Simulation summary

We ran DD-PBE0 on HSE06 geometries on the tin-vacancy pair (Sn_Ga–V_Ga) in gallium mononitride (charge +1, spin 3/2, about Cs symmetry, nucleus: N with 3 Ga at 1.93 to 1.95 Å, 3.63 Å from the atom with the most spin) (remark: the ground state is unsure) and found that its isotropic hyperfine parameter A_iso of ¹⁴N is 10.7 MHz, its nitrogen-14 anisotropic hyperfine parameter (A∥ − a)/2 is 12.6 MHz, its e²Qq/h (¹⁴N) is 4.06 MHz and its atomic spin population (Voronoi partitioning) is 0.830 electrons.

When the zinc-zinc pair (Zn_Al–Zn_Al) in aluminium nitride (charge 0, spin 1, about Cs symmetry, nucleus: N with 3 Al at 1.90 Å and 1 Zn at 2.30 Å, 3.16 Å from the atom with the most spin) is calculated with r2SCAN on HSE06 geometries (remark: sensitive to the k-mesh; in a test radical the isotropic part was over 25% off the all-electron value), the isotropic hyperfine parameter A_iso of ¹⁴N is 18.5 MHz and the nitrogen-14 anisotropic hyperfine parameter (A∥ − a)/2 is 14.3 MHz.